Computed values

When tetragonal ZnNi3 (I4/mmm, #139) is calculated with PBEsol, the mean carrier speed at the Fermi energy is 1.978 10⁵ m/s, the spin polarisation near the Fermi level is -56.32 %, the Hill shear modulus is 78.21 GPa, the aggregate Young's modulus Y (VRH) is 207.5 GPa, the elastic tensor component C11 is 258.4 GPa and the elastic tensor component C12 is 162.7 GPa. We ran PBEsol on NbWMoCo5 (Amm2) and found that its unit cell dimension a is 4.172 angstrom, its lattice constant b is 5.190 angstrom, its lattice constant c is 8.982 angstrom, its mass per unit volume is 11.39 g cm⁻³ and its average nearest-neighbor distance is 2.497 angstrom. In the lab, unstrained BN (hexagonal, P63/mmc) shows a band gap of 6.0 eV (direct). When h-BN (-3.6% uniaxial strain along [1-100], other dimensions held) is calculated with GFN1-xTB (tight binding), the calculated band-gap energy is 3.49 eV. We ran r2SCAN on tetragonal Al2Ba2P2O (I4/mmm, #139) (on the lattice of Ba2Sc2P2O) and found that its average nearest-neighbor distance is 2.500 angstrom and its average of the 2 shortest interatomic distances from the Al site is 2.120 angstrom. When triclinic PdTe2Br6 (P-1, #2) is calculated with MS-B86bl, the average electron effective mass is 0.85 m₀. We ran r2SCAN on monoclinic NbLaBa2O6 (C2/m, #12) (+3% uniaxial strain along [010]) and found that its E_strain is 5.937 meV per atom and its uniaxial normal stress (compression negative) is 4.082 GPa. When α-N (Pa-3) (at 2 GPa) is calculated with SevenNet-l3i5+D3(BJ) (machine-learned potential), the mean atomic volume is 17.4 Å3/atom. We ran PBEsol on hexagonal Fe2LaGe (P63/mmc, #194) and found that its magnetic moment is 0.61 μB/atom. When monoclinic SnAuAgO2 (C2/c, #15) is calculated with SCAN+rVV10, the average electron effective mass is 0.42 m₀. When monoclinic In2Ag8Sb (C2/m, #12) is calculated with PBEsol, the mean atomic volume is 19.2 Å3/atom. When orthorhombic Pb2MgCaP4 (Aem2, #39) is calculated with r2SCAN, the E_f is -0.25 eV/atom. When Cr2NbVO8 (Pmmm) is calculated with PET-OMat-S (machine-learned potential) (remark: without LO-TO splitting), the ω_max(Γ) is 798 cm⁻¹.